## NbTi<sub>3</sub>Si<sub>4</sub> (No. 47), +1% biaxial strain in the (001) plane, indexed on the ordered cell
PBEsol results
density of states within about 0.4 eV of the Fermi level: 0.606 states/eV per atom

## Rb2WCl6 (Fm-3m), neutral W vacancy, 36-atom cell
LAK results
remark: doubtful
density of states within about 0.4 eV of the Fermi level: 0.405 states/eV per atom

## Pd<sub>2</sub>Si (No. 157)
PBE results
density of states within about 0.4 eV of the Fermi level: 0.211 states/eV per atom

## bcc Au, Cu<sub>Au</sub>, 1/32 substitution
PBEsol results
density of states within about 0.4 eV of the Fermi level: 0.278 states/eV per atom

## TaNb<sub>2</sub>C<sub>3</sub> (No. 139), Va<sub>C</sub> (q = 0) (next to 2 Nb and 4 Ta), calculated in a cell of 30 atoms
PBEsol results
density of states within about 0.4 eV of the Fermi level: 0.381 states/eV per atom

## MnFe<sub>2</sub>NiB<sub>2</sub> (No. 42), Cu<sub>Ni</sub>, 1/6 substitution
r2SCAN results
density of states within about 0.4 eV of the Fermi level: 0.468 states/eV per atom
spin polarisation near the Fermi level: -24.73 %
net spin moment of the cell: 46.64 μB
largest spin moment on one atom: 2.900 μB

## HfTa<sub>2</sub>C<sub>3</sub> (No. 10), Va<sub>Ta</sub> (q = 0) (site 2 of 3), calculated in a cell of 24 atoms
PBEsol results
density of states within about 0.4 eV of the Fermi level: 0.223 states/eV per atom

## Co3NiGeSi3 (R3)
SCAN results
density of states within about 0.4 eV of the Fermi level: 0.338 states/eV per atom

## ordered Hf<sub>0.6</sub>Zr<sub>0.4</sub>N (No. 12), Va<sub>N</sub> (q = 0) (site 3 of 3), calculated in a cell of 30 atoms
r2SCAN results
density of states within about 0.4 eV of the Fermi level: 0.326 states/eV per atom

## Hf<sub>2</sub>TiCN<sub>2</sub> (No. 139), Va<sub>N</sub> (q = 0), calculated in a cell of 30 atoms
r2SCAN results
density of states within about 0.4 eV of the Fermi level: 0.272 states/eV per atom

## RuPtAl<sub>2</sub> (No. 225)
rev-vdW-DF2 results
density of states within about 0.4 eV of the Fermi level: 0.362 states/eV per atom

## Sr4Bi3 (I-43d), neutral Bi interstitial, 28-atom cell
rSCAN results
density of states within about 0.4 eV of the Fermi level: 0.269 states/eV per atom